Computed values

Task: estimate the vdW-DF-cx result for Li4PoTe in P4/mmm, no. 123.
Answer: energy of mixing from Li2Po and Li2Te in the Fm-3m structure 1.859 meV/atom